Formula; Case; Functional; Remark; Result
bilayer of PtSSe (S-Pt-Se from the bottom) on H-MoTe2 midway between AbA BaC and AbA CbA stacking; sites lettered from the bottom, anions in capitals, strained to a common lattice; r2SCAN+rVV10; not checked against measurements; "energy relative to AbA BaC stacking 23.47 meV per unit cell; interlayer spacing between the facing atomic planes 3.335 Å; electrostatic potential step (vacuum above minus below) 422.7 mV"
antiparallel bilayer of PtS2 on H-MoTe2 midway between AbA BaC and AbA CbA stacking; sites lettered from the bottom, anions in capitals, strained to a common lattice; DFT (LDA); not checked against measurements; "energy relative to AbA BaC stacking 31.57 meV per unit cell; interlayer spacing between the facing atomic planes 3.159 Å; electrostatic potential step (vacuum above minus below) -326.0 mV"
an antiparallel bilayer of HfS2 on H-MoTe2 midway between AbA BaC and AbA CbA stacking; sites lettered from the bottom, anions in capitals, strained to a common lattice; optB86b-vdW; "not checked against measurements; rough, as the gap is nearly or fully closed; sensitive to the choice of valence shells"; "energy relative to AbA BaC stacking 8.38 meV per unit cell; interlayer spacing between the facing atomic planes 3.310 Å"
an antiparallel bilayer of CdI2-type ZnCl2 on H-MoTe2 with its upper layer shifted 7/12 of the cell's long diagonal from AbA AcB stacking; sites lettered from the bottom, anions in capitals, strained to a common lattice, AbA BaC is at 1/3; r2SCAN+rVV10; not checked against measurements; "energy relative to AbA BaC stacking 12.20 meV per unit cell; interlayer spacing between the facing atomic planes 3.509 Å; electrostatic potential step (vacuum above minus below) 132.0 mV"
antiparallel bilayer of SnS2 on H-MoTe2 midway between AbA BaC and AbA CbA stacking; sites lettered from the bottom, anions in capitals, strained to a common lattice; r2SCAN+rVV10; not checked against measurements; "energy relative to AbA BaC stacking 22.89 meV per unit cell; interlayer spacing between the facing atomic planes 3.423 Å; electrostatic potential step (vacuum above minus below) -80.5 mV"